DFT results

Crystal & Case & Theory & Remark & Result \\
\hline
the reaction AlH(CH3)2* → AlH(CH3)* + CH3* on Al-terminated Al3Ti(110) precovered with 6.4 I per nm² & 1.4 nm² cell & RPBE//rev-vdW-DF2 & the surface itself rearranges; the layer rearranges into a lower form than its reference; an adsorbed state may be short-lived; the layer has a lower arrangement that the search missed; counts from the reactant's rearranged layer & E$_a$ from the adsorbed reactant 0.75 eV \\
fluorinated wurtzite ZnO(10$\bar{1}$0) with 11.9 F/nm² & ligand transfer F* + CH3COOH → CH3COO* + HF, which hands CH3COO to a top Zn atom (originally bonded to 4 F and 1 O), 1.34 nm^2 surface supercell & r²SCAN+rVV10 & the surface is metastable, as it has a lower form & length of the newly formed O-Zn bond in the product 2.08 Å \\